Calculated properties

We ran HSE06-D3(BJ)//r²SCAN+rVV10 on the reaction Al* + 3 F* + 2 NH3(g) → AlF3(NH3)2(g) at the added Al atom (originally bonded to 5 F) on α-AlF<sub>3</sub>(01-12) with one extra AlF<sub>3</sub> formula unit (periodic surface cell, 1.92 nm² in area) (remark: not checked against measurements) and found that its energy of the overall reaction per atom removed is 0.48 eV. When the reaction Al* + 3 F* + 3 HCl(g) → Al vacancy + AlCl3(g) + 3 HF(g) at a top Al atom (originally bonded to 3 F and 3 O) on α-Al<sub>2</sub>O<sub>3</sub>(0001) slab with a fluorinated surface holding 10.2 F per nm² (rebuilt surface structure, A<sub>cell</sub> = 1.37 nm²) is calculated with r²SCAN+rVV10 (remark: this method missed its lab check on which materials etch; the starting site has a lower form; the surface has many rebuilt forms, and lower ones may exist), the energy of the overall reaction per atom removed is 5.40 eV. When the reaction Hf* + 4 F* + 2 CH4(g) → Hf vacancy + HfF2(CH3)2(g) + 2 HF(g) at a top Hf atom (originally bonded to 5 F and 1 O) on a-HfO<sub>2</sub> surface, F surface density 6.7 nm⁻² (periodic surface cell, 1.19 nm² in area) is calculated with rev-vdW-DF2//r²SCAN+rVV10 (remark: r2SCAN+rVV10 missed its lab check on which materials etch; one patch of a glass that a learned potential made; the surface is metastable, as it has a lower form), the energy of the overall reaction per atom removed is 7.98 eV. When the etch reaction HfF4(s) + 2 Hhfac(g) → HfF2(hfac)2(g) + 2 HF(g) of periodic bulk crystal of HfF<sub>4</sub> in C2/c is calculated with rev-vdW-DF2//r²SCAN+rVV10 (remark: only r2SCAN+rVV10 has a lab check's verdict), the energy of the overall reaction per atom removed is 1.68 eV. We ran r²SCAN+rVV10 on the reaction Hf* + 4 F* + THF(g) → Hf vacancy + HfF4(THF)(g) at a top Hf atom (originally bonded to 6 F) on HfF<sub>4</sub>(100) (periodic surface cell, 1.52 nm² in area) (remark: not checked against measurements) and found that its energy of the overall reaction per atom removed is 2.54 eV.